Calculated properties

* monoclinic Mg2WN3 in C2/c: r2SCAN ΔEf -0.94 eV/atom
* orthorhombic Ti6Nb3FeRu2 in Cmmm: PBEsol ΔEf -0.30 eV/atom
* Au2Ag3 in R-3m: vdW-DF-cx (remark: doubtful: it includes the strain energy of another functional's geometry) ΔEf -0.03 eV/atom
* tetragonal RhAg3Pd2 in P4/mmm: MACE-MPA-0 (machine-learned potential) ΔEf 0.10 eV/atom